First-principles data

Task: estimate the r2SCAN result for the (100) surface of Pd3Au3Cu2 [Immm] (3.9 Å film).
Answer: surface energy 1.6 J/m²

Q: What does r2SCAN give for Li on the Hf site (LiHf) in rock-salt HfN [No. 225] (25% Li doping)?
A: The density of states within about 0.4 eV of the Fermi level is 0.113 states/eV per atom.